{"formula": "TlH2Cl3", "sg": "No. 15", "xc": "r2SCAN meta-GGA", "H–Cl nearest-neighbor distance [Å]": 1.36, "Tl–Cl nearest-neighbor distance [Å]": 3.09}
{"formula": "MgZn2Ga2", "sg": "I4/mmm", "xc": "r2SCAN meta-GGA", "nearest-neighbour spacing d(Ga–Ga) [Å]": 2.43, "Zn–Ga nearest-neighbor distance [Å]": 2.54, "Mg–Ga nearest-neighbor distance [Å]": 3.03}
{"formula": "ScZr2Zn3", "sg": "No. 123", "xc": "r2SCAN meta-GGA", "Sc–Zn nearest-neighbor distance [Å]": 2.86, "Zr–Zn nearest-neighbor distance [Å]": 2.88}
{"formula": "CoRhPd", "sg": "No. 107", "xc": "r2SCAN meta-GGA", "Co–Rh nearest-neighbor distance [Å]": 2.54, "Co–Pd nearest-neighbor distance [Å]": 2.64}